DFT results

gaseous TaCl4(NEtMe)⁺, doublet, cation of: tetrachloro(ethylmethylamido)tantalum | ωB97X-D3(BJ) (remark: the ion is at best metastable) | shortest Ta-Cl distance (center to ligand): 2.225 Å | longest Ta-Cl distance (center to ligand): 2.292 Å | Ta-N distance: 2.142 Å | smallest Cl-Ta-Cl angle: 97 degrees | largest Cl-Ta-Cl angle: 155 degrees | smallest Cl-Ta-N angle: 78 degrees
SOCl2 adsorbed on α-cristobalite SiO2(101) with 2.4 OSiMe3 and 2.4 OH per nm², coverage 0.61 per nm², intact | RPBE-D3//r2SCAN+rVV10 (remark: not checked against measurements; distant slab atoms move, so it may depend on the cell's size; one of several forms of this termination; at best metastable, as a reacted form is lower in r2SCAN+rVV10) | adsorption energy (negative if bound): -0.38 eV